DFT results

With HSE06, we obtain for the Mg-vacancy pair (Mg_Al–v_O) in rhombohedral perovskite lanthanum aluminium oxide (ground-state structure at each charge state q) (remark: rough, as the host's stress is far from linear; the supercell may bias an open shell's anisotropy; it may have changed its form; not checked against measurements) an ε(0/-1) − E_VBM at -2% biaxial (001) strain of 4.124 eV.